formula; symmetry; case; method; remark; result
Ca3AsSb; Pm-3m; +2.4% uniaxial strain along [110], other dimensions held; PBE+D3(BJ); -; "elastic strain energy 3.913 meV/atom; tension-positive uniaxial stress 1.635 GPa"
ordered In0.25Ga0.75Te; P3m1; +1.5% uniaxial strain along [1-100]; PET-OMat-S+D3(BJ) (machine-learned potential); -; "elastic strain energy 1.201 meV/atom; tension-positive uniaxial stress 0.823 GPa"
ordered InP0.5As0.5; Pmn21; +0.75% shear strain between [010] and [001]; GGA-PBEsol; -; "elastic strain energy 0.112 meV/atom; shearing stress (τ) 0.176 GPa"
PbSb2O6-type calcium metaantimonate; -; +0.75% uniaxial strain along [1-100]; GGA-PBEsol; -; "elastic strain energy 0.389 meV/atom; tension-positive uniaxial stress 1.353 GPa"
CdHgS2; P-4m2; +4.5% shear strain between [110] and [001]; CHGNet 0.3.0+D3(BJ) (machine-learned potential); -; "elastic strain energy 2.084 meV/atom; shearing stress (τ) 0.480 GPa"
CeBaNaSbO6; F-43m; -1.5% uniaxial strain along [111], other dimensions held; GGA-PBEsol; -; "elastic strain energy 2.292 meV/atom; tension-positive uniaxial stress -3.139 GPa"
AgCu3In2; Amm2; +2.4% biaxial strain in the (001) plane, other dimensions held; MACE-MPA-0 (machine-learned potential); -; "elastic strain energy 9.603 meV/atom; average in-plane normal stress (+ tensile, − compressive) 3.626 GPa"
Hf2Si2PI; P4mm; +2% uniaxial strain along [001], other dimensions held; SevenNet-0 (machine-learned potential); doubtful: it relaxed to a cell whose proportions differ from the given one's by over 8%; "elastic strain energy 0.645 meV/atom; tension-positive uniaxial stress 0.452 GPa"
Pb2ZrTiO6; Amm2; -1.5% biaxial strain in the (001) plane; MACE-MPA-0 (machine-learned potential); -; "elastic strain energy 2.121 meV/atom; average in-plane normal stress (+ tensile, − compressive) -1.413 GPa"
Ti2ZrNbGe2Si6; C222; -1.6% biaxial strain in the (010) plane; PW91; doubtful: it includes the strain energy of another functional's geometry; elastic strain energy 20.22 meV/atom
zinc silicon nitride; P3m1; -0.5% uniaxial strain along [0001]; WC; -; "elastic strain energy 0.353 meV/atom; tension-positive uniaxial stress -1.847 GPa"
LiCaGaAs2; P3m1; -3.6% biaxial strain in the (0001) plane; PBE+D3; -; "elastic strain energy 21.04 meV/atom; average in-plane normal stress (+ tensile, − compressive) -4.739 GPa"
MgZnO2; P3m1; -3% uniaxial strain along [0001]; GGA-PBE; -; "elastic strain energy 3.952 meV/atom; tension-positive uniaxial stress -2.952 GPa"
3C-SiC; F-43m; -2% biaxial strain in the (111) plane; r²SCAN; -; "elastic strain energy 17.51 meV/atom; average in-plane normal stress (+ tensile, − compressive) -13.33 GPa"
ordered Ga0.75Al0.25As; Cm; -0.5% biaxial strain in the (001) plane; GFN1-xTB (tight binding); -; "elastic strain energy 0.329 meV/atom; average in-plane normal stress (+ tensile, − compressive) -0.471 GPa"
Cu2CaO4; I41/a; -1.5% biaxial strain in the (001) plane; MACE-MPA-0 (machine-learned potential); -; "elastic strain energy 3.121 meV/atom; average in-plane normal stress (+ tensile, − compressive) -3.007 GPa"